DFT results

| formula | case | functional | remark | minimum eigenvalue of ΔPij = Pij(saddle) − ⟨Pij(ground state)⟩, averaged over orientations, P being the elastic dipole tensor (positive for expansion) [eV] | intermediate principal value of the saddle-point elastic dipole tensor relative to the orientation-averaged ground state (positive = expansive) [eV] | max. principal value of the migration dipole tensor, transition state minus orientational average of the ground state (> 0 for expansion) [eV] |
|---|---|---|---|---|---|---|
| magnesium monoxide | vacancy-mediated indium diffusion on the magnesium sublattice, path: the lowest for long-range travel, charge -1 | HSE06 | a rival form or path lies close; not checked against measurements | -5.6 | -1.7 | 15.8 |